Simulation summary

r2SCAN on r2SCAN+rVV10 geometries predicts that a surface Si atom (bonded to 3 O, and to S of the adsorbate; 1.7 Å below the adsorbate-free surface's top heavy atom) beside the adsorbed product of the step OH* + EtSH → SEt* + H2O on am-SiO2 with a surface OH concentration of 4.1 per nm² (surface coverage 0.69 nm⁻²) (remark: one small patch, and a learned potential made the glass; the surface is metastable, as it has a lower form; the product may have lower forms) has a Bader charge of Si (ground state) of 3.10 e and a Bader charge of Si (with the core hole, counting its charge) of 2.86 e.